r2SCAN predicts that the La5V3O7S6(001) surface (Pmmn) (top layer S, then 2 La) has a surface formation energy of 0.7 J/m^2.